Crystal	Space group	Theory	Mean atomic volume [Å³/atom]
Sr$_{2}$PbSnO$_{6}$	#123	DFT (PBEsol)	14.3